Calculated properties

Bi₃Sc₄Te (010) [Cmmm, orthorhombic]
functional: r²SCAN
γ_surf: 0.5 J/m²

TlPd₅Mg₂ [Pbam, orthorhombic]
functional: r²SCAN
D_calc: 10.13 g/cc
decomposition energy (negative if stable): -24 meV per atom
cohesive energy (E_coh): 3.78 eV atom⁻¹
electronic density of states at the Fermi level N(EF): 0.21 per eV per atom

SbSe2 [C2/m]
functional: HSE06
calculated bandgap: 1.1 eV

Zr₂UN₃ [P-3m1, trigonal], temperature: 300
functional: Boltzmann equation in r2SCAN
mean relative spectral width of the phonon modes at room temperature from Boltzmann transport theory at the r²SCAN level: 0.43 %
off-diagonal share of the lattice thermal conductivity at room temperature from r2SCAN Boltzmann transport: 0.33 %